First-principles data

When Lu2SSe2 in C2/m (C2/m order) is calculated with HSE, the D_calc is 6.660 g/cm³, the average distance from each atom to its closest neighbor is 2.728 Å, the a is 6.721 Å, the unit cell dimension b is 12.51 Å, the lattice parameter c is 6.729 Å and the cell angle beta (conventional cell) is 107.8 °. When tetragonal Au₄Rh₄Zr in I4/mmm is calculated with r²SCAN, the D_calc is 14.88 g/cm³, the average distance from each atom to its closest neighbor is 2.784 Å, the a is 8.457 Å, the lattice parameter c is 4.027 Å and the ⟨d⟩ from the Rh site to its 12 NNs is 2.817 Å. When rhombohedral ZnRu₄Mo₃ in R3̄m is calculated with r²SCAN, the D_calc is 10.95 g/cm³, the average distance from each atom to its closest neighbor is 2.596 Å, the a is 4.303 Å, the lattice parameter c is 21.50 Å and the average distance from the Mo site to its first coordination shell is 2.800 Å. When Sn2HfGeO6 in R3 is calculated with r²SCAN+rVV10, the D_calc is 6.181 g/cm³, the average distance from each atom to its closest neighbor is 1.970 Å, the a is 5.152 Å, the lattice parameter c is 20.49 Å and the ⟨d⟩ from the Ge site to its 6 NNs is 1.907 Å. When orthorhombic Pt₆CoW in Fmmm is calculated with GGA-PBEsol, the D_calc is 20.18 g/cm³, the average distance from each atom to its closest neighbor is 2.684 Å, the a is 5.465 Å, the unit cell dimension b is 7.735 Å, the lattice parameter c is 11.01 Å and the ⟨d⟩ from the Pt site to its 12 NNs is 2.746 Å. We ran r²SCAN on Mn2Co4AlSn in R-3m and found that its D_calc is 8.301 g/cm³, its average distance from each atom to its closest neighbor is 2.443 Å, its a is 4.105 Å, its lattice parameter c is 20.20 Å and its ⟨d⟩ from the Sn site to its 8 NNs is 2.549 Å. We ran r²SCAN on orthorhombic In₄AuAg in Ama2 and found that its D_calc is 9.159 g/cm³, its average distance from each atom to its closest neighbor is 2.857 Å, its a is 13.10 Å, its unit cell dimension b is 12.10 Å and its lattice parameter c is 6.988 Å. When tetragonal AlCu₄Mg₃ in I4/mmm is calculated with r²SCAN, the D_calc is 5.071 g/cm³, the average distance from each atom to its closest neighbor is 2.626 Å, the a is 4.347 Å, the lattice parameter c is 12.27 Å and the ⟨d⟩ from the Cu site to its 14 NNs is 2.838 Å. When orthorhombic AlPrBaO₄ in Cmcm is calculated with GGA-PBEsol, the D_calc is 6.656 g/cm³, the average distance from each atom to its closest neighbor is 2.096 Å, the a is 5.307 Å, the unit cell dimension b is 12.98 Å and the lattice parameter c is 5.348 Å. We ran r²SCAN on tetragonal Ir₂VTiY in I4̄m2 and found that its D_calc is 10.26 g/cm³, its average distance from each atom to its closest neighbor is 2.637 Å, its a is 4.226 Å, its lattice parameter c is 10.37 Å and its ⟨d⟩ from the V site to its 4 NNs is 2.483 Å. When tetragonal NbFeBa₂O₆ in P4/mmm (P4/mmm-ordered, unlike-pair fraction 67%) is calculated with r²SCAN, the D_calc is 6.413 g/cm³ and the average distance from each atom to its closest neighbor is 2.172 Å. When SnGeSe in P4/nmm is calculated with r²SCAN, the D_calc is 6.261 g/cm³, the average distance from each atom to its closest neighbor is 2.780 Å, the a is 3.708 Å, the lattice parameter c is 10.43 Å and the ⟨d⟩ from the Sn site to its 9 NNs is 3.122 Å. We ran r²SCAN+rVV10 on trigonal Sc₂Se in P3̄m1 and found that its D_calc is 4.143 g/cm³, its average distance from each atom to its closest neighbor is 2.815 Å, its a is 3.633 Å, its lattice parameter c is 17.77 Å and its average distance from the Sc site to its first coordination shell is 2.925 Å. When orthorhombic ordered NaBr₀.₅I₀.₅ in Imma is calculated with HSE, the D_calc is 3.450 g/cm³, the average distance from each atom to its closest neighbor is 3.082 Å, the a is 8.826 Å, the unit cell dimension b is 12.49 Å and the lattice parameter c is 8.828 Å. When Ti2ZrMoTe8 in P2/m is calculated with rVV10, the D_calc is 6.358 g/cm³, the average distance from each atom to its closest neighbor is 2.818 Å, the a is 6.661 Å, the unit cell dimension b is 3.823 Å, the lattice parameter c is 13.37 Å and the cell angle beta (conventional cell) is 90.16 °. We ran r²SCAN on Pb2Hg3Se2Te3 in C2/m and found that its D_calc is 8.804 g/cm³, its average distance from each atom to its closest neighbor is 2.892 Å, its a is 14.53 Å, its unit cell dimension b is 4.373 Å, its lattice parameter c is 10.65 Å and its cell angle beta (conventional cell) is 119.8 °. We ran r²SCAN+D3(BJ) on orthorhombic PdNS₂F₆ in Cmmm and found that its D_calc is 3.469 g/cm³, its average distance from each atom to its closest neighbor is 1.779 Å, its a is 7.098 Å, its unit cell dimension b is 7.557 Å, its lattice parameter c is 5.328 Å and its average distance from the S site to its first coordination shell is 1.484 Å. When SrFeRuO6 in P-31m is calculated with r²SCAN, the D_calc is 4.787 g/cm³, the average distance from each atom to its closest neighbor is 1.958 Å, the a is 5.086 Å and the lattice parameter c is 10.55 Å. When Mo3SiC in Cmcm is calculated with GGA-PBEsol, the D_calc is 8.517 g/cm³, the average distance from each atom to its closest neighbor is 2.175 Å, the a is 3.146 Å, the unit cell dimension b is 10.23 Å, the lattice parameter c is 7.948 Å and the ⟨d⟩ from the Mo site to its 2 NNs is 2.108 Å. We ran r²SCAN on MgSnO3 in P4/mbm and found that its D_calc is 5.374 g/cm³, its average distance from each atom to its closest neighbor is 2.072 Å, its a is 5.491 Å, its lattice parameter c is 3.915 Å and its ⟨d⟩ from the Mg site to its 8 NNs is 2.534 Å. We ran r²SCAN+rVV10 on trigonal ordered Ge₀.₅Sn₀.₅STe in P3̄m1 and found that its D_calc is 5.682 g/cm³, its average distance from each atom to its closest neighbor is 2.724 Å, its a is 3.672 Å, its lattice parameter c is 12.78 Å and its ⟨d⟩ from the Ge site to its 6 NNs is 2.506 Å. When orthorhombic Ru₂CoY₂ in Immm is calculated with r²SCAN, the D_calc is 7.469 g/cm³, the average distance from each atom to its closest neighbor is 2.695 Å, the a is 4.351 Å, the unit cell dimension b is 5.060 Å, the lattice parameter c is 8.864 Å and the ⟨d⟩ from the Co site to its 4 NNs is 2.538 Å. When hexagonal CaAs in P6₃/mmc (starting from the NiAs-type structure) is calculated with r²SCAN, the D_calc is 3.610 g/cm³, the average distance from each atom to its closest neighbor is 3.020 Å, the a is 3.888 Å, the lattice parameter c is 8.083 Å and the shortest Ca nearest-neighbor distance is 3.020 Å. When cubic SnCoRu₂ in F4̄3m is calculated with GGA-PBEsol, the D_calc is 10.95 g/cm³, the average distance from each atom to its closest neighbor is 2.655 Å, the a is 6.130 Å and the ⟨d⟩ from the Ru site to its 8 NNs is 2.655 Å. When tetragonal In₅Pd₂Zr in I4/mmm is calculated with GGA-PBEsol, the D_calc is 9.364 g/cm³, the average distance from each atom to its closest neighbor is 2.828 Å, the a is 4.389 Å, the lattice parameter c is 16.17 Å and the ⟨d⟩ from the Pd site to its 12 NNs is 2.914 Å. We ran r²SCAN on Sc4SbTe2Se in I4/mmm and found that its D_calc is 5.418 g/cm³, its average distance from each atom to its closest neighbor is 2.851 Å, its a is 5.804 Å, its lattice parameter c is 11.57 Å and its ⟨d⟩ from the Sb site to its 6 NNs is 2.936 Å. We ran HSE on orthorhombic LiSb₃O₄Br₂ in Amm2 and found that its D_calc is 5.625 g/cm³, its average distance from each atom to its closest neighbor is 2.344 Å, its a is 5.326 Å, its unit cell dimension b is 5.337 Å, its lattice parameter c is 12.38 Å and its average distance from the Br site to its first coordination shell is 3.595 Å. We ran r²SCAN on tetragonal Ni₂Ag₇ in I4/mmm and found that its D_calc is 10.25 g/cm³, its average distance from each atom to its closest neighbor is 2.718 Å, its a is 2.858 Å, its lattice parameter c is 34.62 Å and its ⟨d⟩ from the Ni site to its 12 NNs is 2.718 Å. We ran GGA-PBEsol on rhombohedral Mo₄V₉ in R3̄m and found that its D_calc is 7.768 g/cm³, its average distance from each atom to its closest neighbor is 2.488 Å, its a is 4.881 Å, its lattice parameter c is 26.18 Å and its average distance from the Mo site to its first coordination shell is 2.879 Å. When In2O3 (Ia-3) is measured, the density is 7.12 g/cm³ (bulk) and a = 10.11 Å (cubic). We ran r²SCAN on c-In₂O₃ and found that its D_calc is 6.995 g/cm³, its average distance from each atom to its closest neighbor is 2.144 Å, its a is 10.18 Å and its ⟨d⟩ from the In site to its 6 NNs is 2.193 Å. We ran r²SCAN on tetragonal CuAgSeO₄ in I4̄ and found that its D_calc is 5.260 g/cm³, its average distance from each atom to its closest neighbor is 1.842 Å, its a is 5.873 Å, its lattice parameter c is 5.755 Å and its ⟨d⟩ from the Se site to its 4 NNs is 1.679 Å. When Ba2InSnP in P21/m is calculated with r²SCAN, the D_calc is 5.235 g/cm³, the average distance from each atom to its closest neighbor is 2.956 Å, the a is 8.217 Å, the unit cell dimension b is 4.911 Å, the lattice parameter c is 8.492 Å and the cell angle beta (conventional cell) is 93.63 °.